Calculated properties

We ran r2SCAN+U+rVV10 on Ag3Ni2Cl10 (space group No. 12) and found that its formation energy per atom is -0.7 eV atom⁻¹.